Calculated properties

compound, case, theory, remark, initial-state O 1s binding energy relative to the average for oxygen in the defect-free film [eV], defect-induced initial-state shift in the O 1s binding energy of the same atom [eV]
InGaZnO4 with an amorphous structure, "O atom (bonded to 2 Ga and 1 Zn; 2.52 Å from the defect) at an O vacancy holding one H (charge -1; as H on metal; the missing O was bonded to 2 Ga and 2 Zn; nearest metals Zn at 2.0 Å, Ga at 2.0 Å, Zn at 2.0 Å, Ga at 2.4 Å and Zn at 3.3 Å)", r²SCAN, "not checked against measurements; a learned potential made the glass; metals trap two of the electrons, and in HSE06 such forms are almost never as stable as charge +1; without the cell's charged background, about 0.2 eV higher per unit of positive charge; with the core hole its sign may differ", 0.12, -0.13